Q: What does r2SCAN give for a two-dimensional (2D) nanosheet of BiSbTa2Se8 (remark: doubtful: it includes the strain energy of another functional's geometry)?
A: The alloy formation energy referenced to the corresponding SbTaSe4 and BiTaSe4 sheets is 1.259 meV atom⁻¹.